First-principles data

According to DFT-HSE06, the H-decorated V_O near the interface between SiO₂ and the polar GaN surfaces (1.4 Å from the N-face GaN (0001̄) interface (interface 2) into the amorphous SiO₂) (remark: one site in one model; a metastable level; the passivant doesn't stay bonded at the defect; a nearby site is lower; a lower state of another sort isn't counted; includes a wider rearrangement of the stack; this method missed its lab check) has a (+3/+2) charge transition level above the VBM of GaN of 2.65 eV.

According to TASK, interstitial H near the pseudomorphic Al₀.₅Ga₀.₅N/GaN(0001) interface (interface 1 (Ga-polar (0001) GaN vs Al₀.₅Ga₀.₅N), 6.3 Å into Al₀.₅Ga₀.₅N, nearest neighbours 1 Ga + 1 N for charge +1, 1 Al + 2 Ga for charge -1) (remark: one site in one model; its depth differs with its charge; the same calculation in HSE06 missed its lab check) has a (+1/-1) charge transition level above the VBM of GaN of 2.47 eV.